First-principles data

| formula | space group | functional | isotropic shear modulus [GPa] | isotropic Young's modulus [GPa] | isotropic Poisson's ratio | elastic constant C11 [GPa] | elastic constant C12 [GPa] | elastic constant C13 [GPa] | experiment |
|---|---|---|---|---|---|---|---|---|---|
| 211 MAX phase Ta$_2$AlC | - | OFR2 | 125 | 313 | 0.247 | 349 | 130 | 138 | shear modulus = 121 GPa (211 MAX phase), Young's modulus = 292 GPa (211 MAX phase), Poisson's ratio = 0.2 (211 MAX phase) |
| dimorphite (As4S3) | Pnma | rev-vdW-DF2 | 5.53 | 14.0 | 0.269 | 17.6 | 7.6 | 6.7 | - |